First-principles data

Crystal  System  Method  Remark  Result
V_O + 2H defect close to the Al<sub>2</sub>O<sub>3</sub>/Al<sub>0.25</sub>Ga<sub>0.75</sub>N(0001) interface  depth 0.8 Å in a-Al<sub>2</sub>O<sub>3</sub> from interface 1 with the Ga face (0001) of Al<sub>0.25</sub>Ga<sub>0.75</sub>N  HISS  one site in one model; the same calculation in HSE06 missed its lab check  ε(+2/0) − E<sub>VBM</sub>, Al<sub>0.25</sub>Ga<sub>0.75</sub>N 2.88 eV
interstitial H near SiO<sub>2</sub> on polar Al<sub>0.25</sub>Ga<sub>0.75</sub>N faces  2.4 Å into the amorphous SiO2 from interface 1, the metal face, (0001), of Al0.25Ga0.75N against SiO2, bonded to 1 O at charge +1, bonded to 1 Al + 1 Si at charge -1  r²SCAN  one site in one model; a metastable level in HSE06; the H stays a proton, with its electrons on the stack's own atoms; its depth differs with its charge; the same calculation in HSE06 missed its lab check  ε(0/-1) − E<sub>VBM</sub>, Al<sub>0.25</sub>Ga<sub>0.75</sub>N 1.12 eV
near-interface V_Ga for Si<sub>3</sub>N<sub>4</sub> on polar-face Al<sub>0.25</sub>Ga<sub>0.75</sub>N  d = 3.2 Å from interface 1 on the Al<sub>0.25</sub>Ga<sub>0.75</sub>N side, metal-polar Al<sub>0.25</sub>Ga<sub>0.75</sub>N (0001) contacting Si<sub>3</sub>N<sub>4</sub>, 4×N coordination  TASK  one site in one model; one charge is only metastable; the defect moves or rebonds away from this site; includes a wider rearrangement of the stack; a broken-symmetry spin state; the same calculation in HSE06 missed its lab check  ε(+2/+1) − E<sub>VBM</sub>, Al<sub>0.25</sub>Ga<sub>0.75</sub>N -0.21 eV